{"formula": "amorphous In-Zn oxide (In:Zn = 2:1)", "case": "Zn atom (bonded to 4 O; 3.99 Å from the defect) at an O vacancy (charge 0; the missing O was bonded to 4 In; nearest metals In at 1.4 Å, In at 2.0 Å, In at 2.4 Å, In at 2.8 Å and Zn at 3.7 Å)", "xc": "r²SCAN", "remark": "not checked against measurements; a learned potential made the glass; with the core hole its sign may differ", "initial-state Zn 1s core-level binding energy shift relative to the Zn average in the defect-free film [eV]": 0.18, "initial-state Zn 1s core-level shift (CLS) from the same atom's binding energy in the pristine structure [eV]": 0.01}
{"formula": "ordered Hf0.5Zr0.5O2", "sg": "Cmmm, #65", "case": "K_i, with the pure elements as reservoirs", "xc": "r²SCAN with HSE06 band edges", "remark": "a lower state may be missing; not checked against measurements", "defect formation energy at mid-gap [eV]": 3.43, "thermodynamically stable charge state at EF = E_VBM + Eg/2 [e]": 1}
{"formula": "RuAl(110)/w-AlN(0001)/RuAl(110) heterostructure under short-circuit boundary conditions", "case": "8 cation planes thick, CsCl-type RuAl strained to fit the film, abrupt single-domain model, polarized from bottom to top, with one N moved from the film's outermost layer into the electrode at the bottom interface, one per 83 Å², neutral cell, planes counted from the interface that the polarization points away from", "xc": "r²SCAN+rVV10", "remark": "not checked against measurements; the electrode is strained by up to 6.2%", "average Bader charge of the cations in cation plane 7 [e]": 2.39, "average Bader charge of the cations in cation plane 8 [e]": 2.21}
{"formula": "otherwise clean GaN(10-10) surface", "case": "reaction GeH4(g) + NH2* → NH(GeH3)* + H2(g) (exchange with a surface group; the two bonds swap partners) at a surface Ga atom, a neighbouring N bears H, 1.32 nm² cell", "xc": "r²SCAN+rVV10", "remark": "not checked against measurements", "Ea from an intermediate [eV]": 0.97, "ΔETS with reactants at infinite separation as reference [eV]": -0.12, "activation energy of the reverse reaction starting from an intermediate [eV]": 0.88}